Nd3InC (Pm-3m), (100) surface by r²SCAN -> surface energy 0.94 J/m^2
orthorhombic arsenic(V) oxide, temperature: 300 by Boltzmann equation in PET-MAD, on a structure that the potential relaxed and DFT didn't -> directionally averaged lattice contribution to the thermal conductivity at room temperature (MLFF + BTE) 6.01 W/m-K, highest principal lattice thermal conductivity at room temperature from the Peierls–Boltzmann equation with a machine-learned force field 11.92 W/m-K, lattice thermal conductivity along the least conductive direction at room temperature (BTE, machine-learned potential) 2.63 W/m-K, κL,max/κL,min at room temperature (MLIP, BTE) 4.54, direction-averaged LTC in the isotopically pure limit at room temperature (MLP-based phonon BTE) 6.02 W/m-K, mode-averaged relative phonon linewidth ⟨Γ/ω⟩ (MLFF + BTE, 300 K) 1.39 %